DFT results

crystal	space group	system	method	V/N [A^3/atom]
Ti2W5Ta	I4/mmm, tetragonal	-	r²SCAN+SOC	16.1
Rh4TiScGe4	Cmmm, orthorhombic	-	HSE06	16.1
Al2Ni3CuHf2	P-4m2, tetragonal	-	r²SCAN-L	14.1
GaHf2C	P6_3/mmc, hexagonal	-	PBEsol	15.9
Sr5Sb2OTe	P4/mmm, tetragonal	-	HSE06	32.5
SrBa2TeS2	Cm, monoclinic	-	PBEsol	33.1
YLiCl4	C2/m, monoclinic	[010] axis strained uniaxially by +1%	r²SCAN+D3(BJ)	25.0
RhMoVTa	F-43m, cubic	-	vdW-DF2	16.3
SnSi6C	P-42m, tetragonal	-2.4% (001) biaxial strain	r²SCAN	18.1
IrAsTe	Pmn2_1, orthorhombic	+2% (100) biaxial strain	SCAN0	20.3
ordered Mg0.5Cd0.5Sc4Zr	I4/mmm, tetragonal	+1.6% (110) biaxial strain	HSE06	24.5
GaPd8	I4/mmm, tetragonal	-	GFN1-xTB (tight binding)	15.4
CdSiP2	I-42d	-	r²SCAN	21.2
ordered Cd0.25Hg0.25Zn0.5Te0.25Se0.75	Cm, monoclinic	-	PET-OMat-S (machine-learned potential)	28.4
BeHg4S3Te2	R3m	-	HSE06	27.0
Pt2ZrS2Se4	P3m1, trigonal	-	HSE06+D3(BJ)	20.0